LDA predicts that a Sn_Y center in YB₆ [Pm3̄m, #221] (sublattice concentration 1/8) has a D(E) averaged from about 0.4 eV below to about 0.4 eV above EF of 0.128 states/eV per atom.

GGA-PBEsol gives an Al_Au× center in Zr₂AuAl₃ [R3̄m, #166] (48 atoms per supercell) a D(E) averaged from about 0.4 eV below to about 0.4 eV above EF of 0.685 states/eV per atom.

LDA gives Sb₆S₂Se₂Te₅ [P1̄, #2] (remark: doubtful) a D(E) averaged from about 0.4 eV below to about 0.4 eV above EF of 0.120 states/eV per atom.

HSE predicts that a Se_S center in Co₂AgS₄ [I4₁/amd, #141] (sublattice concentration 1/16) has a D(E) averaged from about 0.4 eV below to about 0.4 eV above EF of 0.323 states/eV per atom.